DFT results

At the SevenNet-l3i5 (machine-learned potential) level, Li2SbNbO6 (P4/m) shows an incompressibility of 139 GPa.
At the SevenNet-0 (machine-learned potential) level, GeSiN2O (P2_1) (biaxially strained by +3% in the (100) plane) shows an E_strained − E_unstrained of 15.42 meV atom⁻¹ and a mean in-plane stress (negative in compression) of 6.199 GPa.
According to DFT (LDA), TaSbO5 (Amm2) has a directionally averaged hole effective mass (harmonic mean) of 1.966 m_e.
According to r2SCAN+rVV10, InLiO2 (I4_1/amd) (biaxially strained by -3% in the (001) plane) has a directionally averaged hole effective mass (harmonic mean) of 0.858 m_e, an E_strained − E_unstrained of 17.07 meV atom⁻¹ and a mean in-plane stress (negative in compression) of -8.268 GPa.
At the DFT-PBE level, Y4AsO4Cl (P2/m) (uniaxially strained by +1% along [010]) shows a me* of 0.71 m_e.
According to MACE-MPA-0 (machine-learned potential), Ni2RuFe2 (R-3m) has an average volume per atom of 12.2 Å³/atom.
According to DFT (r2SCAN), GaMn3 (Pm-3n) has a magnetic moment per atom of 2.89 Bohr magnetons per atom. In the lab, GaMn3 (D0_22, I4/mmm) shows a saturation moment per atom of 0.1 μB.
According to DFT-PBEsol, TiMoCN (R3m) has a density of states N(E) averaged over approximately EF ± 0.2 eV of 0.396 states/eV per atom and a mean Fermi velocity ⟨vF⟩ of 5.208 10⁵ m/s.
At the DFT-PBE level, Cu3Au7 (C2) (biaxially strained by -3% in the (100) plane) shows an average volume per atom of 16.5 Å³/atom.
According to DFT-PBEsol, Sn5C4Ge (R3m) has a ρ of 6.547 g/cm³, an average nearest-neighbor distance ⟨dNN⟩ of 2.233 Å and an average Sn-site bond length (first coordination sphere) of 2.174 Å.
At the DFT (r2SCAN) level, MoZrO5 (I4mm) (P = 5 GPa) shows a calculated energy band gap of 1.33 eV.
According to DFT-PBE, ZnHg2Te3 (C2) (uniaxially strained by +0.5% along [100]) has an average volume per atom of 31.8 Å³/atom.